First-principles data

hybrid DFT (HSE06) gives neutral antisite Ce on the Ni sublattice in hexagonal CeNi2Al3 in P6/mmm (36 atoms per supercell) a density of states N(E) averaged over approximately EF ± 0.4 eV of 0.560 states/eV per atom. DFT-PBEsol predicts that monoclinic Cs3TlK4S4 in Pm (remark: doubtful) has a hole effective mass mh* harmonically averaged over directions of 1.783 m0. SOGGA predicts that Cs incorporated on the K sublattice in monoclinic KAs2 in C2/m (1 out of 12) (remark: doubtful: it includes the strain energy of another functional's geometry) has a substitution energy E_sub of 0.00 eV. DFT (LDA) gives a (001)-oriented monoclinic Sc4FeGa surface in C2/c (10.6 Å thick film) (remark: doubtful: it includes the strain energy of another functional's geometry) a γ_surf of 1.63 J m-2. DFT (r2SCAN) gives a (001)-oriented orthorhombic Nb2Sn3 surface in Cmce (14.2 Å thick film) a density of states N(E) averaged over approximately EF ± 0.2 eV of 0.580 states/eV per atom. DD-RSH-CAM predicts that Sb incorporated on the Se sublattice (site 1 of 2) in monoclinic Ag2Ga2Se3Te in C2 (1 out of 12) (remark: doubtful) has a total spin moment per cell of 1 μ_B and a largest local spin magnetic moment μ_spin of 0.386 μ_B. DFT (r2SCAN) predicts that a (100)-oriented orthorhombic CsRbPdSe2 surface in Imm2 (7.6 Å thick film) has a CBM depth below vacuum of 2.17 eV. MACE-MPA-0 (machine-learned potential) gives cubic CsBaIrH6 in F-43m (remark: without LO-TO splitting) a highest phonon wavenumber at q = 0 (without LO–TO splitting) of 1953 1/cm. DFT-PBEsol gives a (100)-oriented monoclinic Ag2InGaSe2Te2 surface in C2 (9.3 Å thick film) (remark: doubtful: the cells may differ in a second way, such as a distortion that only some of them made, so their differences needn't come from the stated change) a VBM depth below vacuum of 5.26 eV. DFT-PBEsol gives a (100)-oriented tetragonal BaHAt surface in P4/nmm (11.8 Å thick film) a γ_surf of 0.38 J m-2. DFT-PBEsol predicts that Mn substituting for Co (next to 8 Co and 4 Ti) in Ti2RhCo5 in I4/mmm (1 in 20) has a unit-cell parameter a of 5.090 Å, a c-axis lattice parameter of 7.136 Å, a mean dopant–neighbour distance over the 12 closest atoms of 2.561 Å and a change in average atomic volume of 0.603 %. PET-OMAD-S+D3(BJ) (machine-learned potential) predicts that Hf4ZrSe10 in C2/m has a formation energy per atom of -1.31 eV/atom. DFT (r2SCAN) gives tetragonal ZrAu in P4/mmm a density of states N(E) averaged over approximately EF ± 0.4 eV of 0.956 states/eV per atom. DFT (r2SCAN) gives a (001)-oriented orthorhombic Nb6Mo5Al surface in Immm (13.6 Å thick film) a workfunction of 4.75 eV. r2SCAN+SOC gives rhombohedral LaRh2CoGa4 in R-3m a density of states N(E) averaged over approximately EF ± 0.4 eV of 0.452 states/eV per atom. r2SCAN+D4 predicts that a (10-10)-oriented hexagonal Ca2Mg3Ag surface in P6_3/mmc (5.3 Å thick film) has a workfunction of 3.02 eV.